CoSi2 (Fm-3m, cubic), CaF2 prototype, tensile axis ∥ [100], constant hydrostatic P = 8 GPa, other σij relaxed, σ = ε = 0 under pressure alone by DFT-PBEsol (remark: past the first instability in r2SCAN) → true stress in tension at 15% strain 17.9 GPa, true stress in tension at 17.5% strain 20.3 GPa, true stress in tension at 20% strain 23.0 GPa, true stress in tension at 22.5% strain 26.3 GPa, true stress in tension at 25% strain 29.6 GPa, true stress in tension at 27.5% strain 32.6 GPa
LiO3Ta (R3c, rhombohedral), LiNbO3-type, uniaxial tension along [10-1-1], other stress components relaxed by RPBE → true stress in tension at 1% strain 1.62 GPa, true stress in tension at 2.5% strain 3.40 GPa, true stress in tension at 5% strain 5.10 GPa, true stress in tension at 6.2% strain 5.30 GPa, true stress in tension at 7.5% strain 5.16 GPa
AlN (P63mc, hexagonal), ordered alloy formed by replacing 1 out of every 2 Al atoms with Ga, hexagonal wurtzite, P3m1-symmetric AlGaN2 cell with no net charge, containing pure Ga (0001) atomic layers, stretched along [0001], free of lateral and shear stress by DFT-PBEsol → true stress in tension at 15% strain 37.0 GPa, true stress in tension at 16.2% strain 36.6 GPa, true stress in tension at 17.5% strain 35.2 GPa
AlAs (F-43m, cubic), [100] tensile deformation with full transverse and shear relaxation by DFT-r2SCAN → true stress in tension at 30% strain 25.7 GPa, true stress in tension at 32.5% strain 26.2 GPa, true stress in tension at 35% strain 26.3 GPa, true stress in tension at 37.5% strain 25.7 GPa
C (Fd-3m), ordered alloy with Sn on 1 of 16 C sites, neutral C15Sn cell of symmetry F-43m, in tension along [111], other stresses relaxed by DFT-PBEsol → true stress in tension at 6.2% strain 18.0 GPa, true stress in tension at 7.5% strain 15.5 GPa
InSb (F-43m, cubic), [100] tensile deformation with full transverse and shear relaxation by RPBE → true stress in tension at 1% strain 0.35 GPa, true stress in tension at 2.5% strain 0.88 GPa, true stress in tension at 5% strain 1.81 GPa, true stress in tension at 7.5% strain 2.76 GPa, true stress in tension at 10% strain 3.69 GPa, true stress in tension at 12.5% strain 4.57 GPa
Cu (Fm-3m, cubic), [111] tensile deformation with full transverse and shear relaxation by DFT-PBEsol (remark: past the first instability in r2SCAN) → true stress in tension at 12.5% strain 20.8 GPa, true stress in tension at 15% strain 22.8 GPa, true stress in tension at 17.5% strain 24.2 GPa, true stress in tension at 20% strain 25.1 GPa, true stress in tension at 22.5% strain 25.5 GPa, true stress in tension at 25% strain 25.5 GPa
TaN (Fm-3m), in tension along [111], other stresses relaxed by DFT-PBEsol (remark: in r2SCAN the structure is unstable, or nearly so, even before it's strained) → true stress in tension at 15% strain 21.6 GPa, true stress in tension at 17.5% strain 28.2 GPa, true stress in tension at 20% strain 36.3 GPa, true stress in tension at 22.5% strain 45.1 GPa, true stress in tension at 25% strain 54.0 GPa, true stress in tension at 27.5% strain 62.5 GPa
AsGa (F-43m, cubic), [100] tensile deformation with full transverse and shear relaxation by DFT-PBEsol → true stress in tension at 15% strain 12.5 GPa, true stress in tension at 17.5% strain 14.2 GPa, true stress in tension at 20% strain 15.6 GPa, true stress in tension at 22.5% strain 16.6 GPa, true stress in tension at 25% strain 17.5 GPa, true stress in tension at 27.5% strain 18.0 GPa
Ta (Im-3m, cubic), one-dimensional strain normal to (100), laterally clamped by DFT-PBEsol (remark: past the first instability in r2SCAN) → true stress in tension at 21% strain 31.5 GPa, true stress in tension at 24% strain 33.2 GPa, true stress in tension at 27% strain 34.0 GPa, true stress in tension at 30% strain 34.5 GPa, true stress in tension at 33% strain 34.4 GPa, true stress in tension at 36% strain 34.2 GPa
Nb (Im-3m, cubic), [110] tensile deformation with full transverse and shear relaxation by DFT-r2SCAN (remark: the structure may change to another form before the highest stress; past the first instability in r2SCAN) → true stress in tension at 15% strain 15.3 GPa, true stress in tension at 17.5% strain 18.4 GPa, true stress in tension at 20% strain 21.2 GPa, true stress in tension at 22.5% strain 23.4 GPa, true stress in tension at 25% strain 25.0 GPa, true stress in tension at 27.5% strain 26.4 GPa
In (I4/mmm, tetragonal), body-centred tetragonal structure, in tension along [110], other stresses relaxed by RPBE (remark: in r2SCAN the structure is unstable, or nearly so, even before it's strained) → true stress in tension at 1% strain 0.00 GPa, true stress in tension at 2.5% strain 0.01 GPa, true stress in tension at 5% strain 0.11 GPa, true stress in tension at 7.5% strain 0.35 GPa, true stress in tension at 10% strain 0.67 GPa, true stress in tension at 12.5% strain 1.02 GPa
CoAl (Pm-3m), in tension along [111], other stresses relaxed by RPBE → true stress in tension at 15% strain 24.0 GPa, true stress in tension at 17.5% strain 24.9 GPa, true stress in tension at 20% strain 25.5 GPa, true stress in tension at 22.5% strain 25.8 GPa, true stress in tension at 25% strain 25.9 GPa, true stress in tension at 27.5% strain 25.8 GPa
CSi (F-43m, cubic), [110] tensile deformation with full transverse and shear relaxation by DFT-PBEsol → true stress in tension at 30% strain 53.3 GPa, true stress in tension at 32.5% strain 53.2 GPa, true stress in tension at 35% strain 52.4 GPa
GaN (P63mc, hexagonal), ordered alloy formed by replacing 1 out of every 8 Ga atoms with Fe, B4 parent lattice, cell formula Ga7FeN8, cell symmetry P3m1, total charge 0, tensile axis [0001], uniaxial stress conditions by DFT-r2SCAN → true stress in tension at 13.9% strain 34.1 GPa, true stress in tension at 15% strain 33.6 GPa, true stress in tension at 15.6% strain 33.3 GPa, true stress in tension at 16.2% strain 32.1 GPa, true stress in tension at 17.5% strain 28.7 GPa
NTi (Fm-3m, cubic), [210] tensile deformation with full transverse and shear relaxation by RPBE → true stress in tension at 1% strain 4.38 GPa, true stress in tension at 2.5% strain 10.2 GPa, true stress in tension at 5% strain 18.3 GPa, true stress in tension at 7.5% strain 24.6 GPa, true stress in tension at 10% strain 28.8 GPa